First-principles data

[HSE06 ΔSCF on r2SCAN+rVV10 geometries] (101)-oriented α-cristobalite SiO2 with a single-silanol surface concentration of 4.9 × 10¹⁴ cm⁻², surface O atom (bonded to Si, and to B of the adsorbate; 0.3 Å below the adsorbate-free surface's top heavy atom) beside the adsorbed product of the step B-O-H* + Hf(NMe2)4 → B-O-Hf(NMe2)3* + HNMe2 (earlier: BCl3 binds at O-H and loses Cl as HCl, then H2O replaces the grafted group's Cl with OH, releasing HCl (twice)), 0.61 nm⁻² coverage (remark: its lab check passed, but had no case like this; the product may have lower forms): O 1s XPS binding energy referred to the vacuum level of the surface before adsorption and calibrated to a single measured peak = 537.91 eV, O 1s binding energy shift relative to the substrate peak = -0.04 eV